amorphous oxide of Ga and Zn in the atomic ratio 5:1, O atom (bonded to 2 Ga and 1 Zn; 3.07 Å from the defect) at interstitial H (charge +1; as a hydroxyl; nearest metals Ga at 2.4 Å, Ga at 2.5 Å, Ga at 2.5 Å, Zn at 3.0 Å and Ga at 3.1 Å) by r²SCAN (remark: such values missed their lab check; a learned potential made the glass) => NQCC C_Q for ¹⁷O 4.78 MHz, asymmetry η$_Q$ of the quadrupole coupling tensor 0.36
amorphous In-Ga-Zn oxide (In:Ga:Zn = 3:2:1), O atom (neighbours Ga at 1.83 Å (which has 4 O), Zn at 1.94 Å (4 O), In at 2.35 Å (6 O), In at 2.50 Å (6 O); 2.53 Å from the defect) at an O vacancy (charge +2; the missing O was bonded to 2 In and 1 Ga; nearest metals Ga at 2.3 Å, In at 2.5 Å, In at 2.6 Å, Zn at 2.9 Å and In at 3.1 Å) by HSE06 on r2SCAN geometries (remark: such values missed their lab check; a learned potential made the glass) => NQCC C_Q for ¹⁷O -3.61 MHz, asymmetry η$_Q$ of the quadrupole coupling tensor 0.37
amorphous oxide of In and Ga in the atomic ratio 1:1, O atom (bonded to 2 In and 1 Ga; 3.49 Å from the defect) at an O vacancy holding two H (charge +2; as one H on metal and a hydroxyl; the missing O was bonded to 3 Ga; nearest metals Ga at 1.9 Å, Ga at 2.0 Å, Ga at 2.4 Å, In at 3.3 Å and Ga at 3.3 Å) by HSE06 on r2SCAN geometries (remark: such values missed their lab check; a learned potential made the glass) => NQCC C_Q for ¹⁷O 4.89 MHz
amorphous oxide of Ga and Zn in the atomic ratio 1:1, O atom (bonded to 1 Ga and 2 Zn; 2.95 Å from the defect) at an O vacancy holding two H (charge 0; as two H on metals; the missing O was bonded to 2 Ga and 1 Zn; nearest metals Ga at 1.7 Å, Ga at 2.9 Å, Ga at 3.1 Å, Zn at 3.6 Å and Ga at 3.7 Å) by HSE06 on r2SCAN geometries (remark: such values missed their lab check; a learned potential made the glass; includes a lasting rearrangement of the glass) => NQCC C_Q for ¹⁷O 5.36 MHz
amorphous oxide of In and Zn in the atomic ratio 2:1, O atom (bonded to 3 In; 2.01 Å from the defect) at interstitial H (charge -1; as a hydroxyl; nearest metals Zn at 2.5 Å, Zn at 2.7 Å, In at 2.7 Å, In at 3.0 Å and In at 3.0 Å) by LAK on r2SCAN geometries (remark: such values missed their lab check; a learned potential made the glass; the structure isn't a minimum in HSE06; it may ionize in a larger cell; metals trap two of the electrons, and in HSE06 such forms are almost never as stable as charge +1; includes a lasting rearrangement of the glass) => NQCC C_Q for ¹⁷O 3.41 MHz
amorphous oxide of In and Ga in the atomic ratio 2:1, O atom (bonded to 2 In and 1 Ga; 3.75 Å from the defect) at interstitial H (charge +1; as a hydroxyl; nearest metals Ga at 2.2 Å, Ga at 2.5 Å, In at 2.7 Å, In at 2.8 Å and Ga at 2.8 Å) by r²SCAN (remark: such values missed their lab check; a learned potential made the glass) => NQCC C_Q for ¹⁷O 5.11 MHz, asymmetry η$_Q$ of the quadrupole coupling tensor 0.50
amorphous oxide of In and Zn in the atomic ratio 5:1, O atom (bonded to 4 In; 2.93 Å from the defect) at an O vacancy with one H 2.1 Å away (charge -1; as H on metal; the missing O was bonded to 3 In; the metals nearest to the vacant site are In at 1.7 Å, In at 1.8 Å, In at 2.2 Å, In at 3.6 Å and In at 3.9 Å) by HSE06 on r2SCAN geometries (remark: such values missed their lab check; a learned potential made the glass; the structure isn't a minimum in HSE06; metals trap two of the electrons, and in HSE06 such forms are almost never as stable as charge +1) => NQCC C_Q for ¹⁷O 1.76 MHz
amorphous oxide of In and Ga in the atomic ratio 1:5, O atom (bonded to 4 Ga; 2.86 Å from the defect) at an O vacancy holding one H (charge +1; as H on metal; the missing O was bonded to 3 Ga; nearest metals Ga at 1.8 Å, Ga at 2.0 Å, Ga at 2.1 Å, Ga at 3.1 Å and Ga at 3.6 Å) by LAK on r2SCAN geometries (remark: such values missed their lab check; a learned potential made the glass) => NQCC C_Q for ¹⁷O -4.86 MHz
amorphous phase of InGaZnO$_4$ (3 K/ps quench), O atom (bonded to 1 In and 2 Ga; 2.60 Å from the defect) at an O vacancy with one H 2.3 Å away (charge -1; as H on metal; the missing O was bonded to 2 In and 1 Ga; the metals nearest to the vacant site are Ga at 1.4 Å, In at 1.8 Å, In at 2.2 Å, Ga at 3.3 Å and Zn at 3.5 Å) by r²SCAN (remark: such values missed their lab check; a learned potential made the glass; metals trap two of the electrons, and in HSE06 such forms are almost never as stable as charge +1) => NQCC C_Q for ¹⁷O 4.43 MHz, asymmetry η$_Q$ of the quadrupole coupling tensor 0.39
amorphous oxide of In and Ga in the atomic ratio 1:2, O atom (bonded to 3 In and 1 Ga; to 2 In and 1 Ga without the defect; 2.89 Å from the defect) at interstitial H (charge -1; as a hydroxyl; nearest metals In at 2.5 Å, In at 2.5 Å, Ga at 2.5 Å, Ga at 2.6 Å and In at 2.6 Å) by LAK on r2SCAN geometries (remark: such values missed their lab check; a learned potential made the glass; metals trap two of the electrons, and in HSE06 such forms are almost never as stable as charge +1) => NQCC C_Q for ¹⁷O 2.66 MHz
amorphous Ga-Zn oxide (Ga:Zn = 1:5), O atom (of a hydroxyl; neighbours Zn at 1.98 Å (which has 4 O), Ga at 2.04 Å (5 O); H at 0.970 Å; 0.97 Å from the defect) at interstitial H (charge -1; as a hydroxyl; nearest metals Zn at 2.4 Å, Zn at 2.4 Å, Zn at 2.5 Å, Ga at 2.6 Å and Zn at 2.8 Å) by HSE06 on r2SCAN geometries (remark: such values missed their lab check; a learned potential made the glass; metals trap two of the electrons, and in HSE06 such forms are almost never as stable as charge +1) => NQCC C_Q for ¹⁷O -7.30 MHz, asymmetry η$_Q$ of the quadrupole coupling tensor 0.22
amorphous oxide of Ga and Zn in the atomic ratio 1:2, O atom (bonded to 2 Ga and 1 Zn; 2.78 Å from the defect) at an O vacancy holding one H (charge +1; as H on metal; the missing O was bonded to 1 Ga and 3 Zn; nearest metals Zn at 1.8 Å, Zn at 1.9 Å, Zn at 2.8 Å, Ga at 3.0 Å and Zn at 3.2 Å) by r²SCAN (remark: such values missed their lab check; a learned potential made the glass; includes a lasting rearrangement of the glass) => NQCC C_Q for ¹⁷O 5.24 MHz, asymmetry η$_Q$ of the quadrupole coupling tensor 0.84